DFT results

RPBE ΔSCF on r2SCAN+rVV10 geometries run on bare Ru(0001) surface, surface Ru atom (bonded to H and 9 Ru, and to C of the adsorbate; level with the adsorbate-free surface's top heavy atom; one of 2 alike) beside intact adsorbed Hf(MeCp)2Me(OMe), surface coverage 0.63 nm⁻² (remark: its lab check passed, but had no case like this; partly dissociated, with a bond stretched by over 18%; at best metastable, as a reacted form is lower) finished: Ru 3d5/2 core-level binding energy relative to EF (calibrated against one experimental peak) = 279.69 eV, EB(Ru 3d5/2) − EB(substrate Ru 3d5/2) = -0.30 eV